{"compound": "InGaZnO4 in the amorphous state", "system": "O atom (neighbours Ga at 1.90 Å (which has 4 O), In at 2.12 Å (5 O), In at 2.30 Å (5 O), In at 2.59 Å (6 O); 3.93 Å from the defect) at an O vacancy (charge +2; the missing O was bonded to 1 In, 1 Ga and 1 Zn; nearest metals In at 2.2 Å, Ga at 2.4 Å, Zn at 2.7 Å, Zn at 2.8 Å and In at 3.2 Å), convolved with a 1 eV broadening function, energies calibrated on the observed peak of ZnO", "method": "r2SCAN with a full core hole", "remark": "not checked against measurements; a learned potential made the glass", "O K-edge absorption cross section at the 1st of 2 peaks [Mb]": 1.42, "O K-edge absorption cross section at the 2nd of 2 peaks [Mb]": 0.79}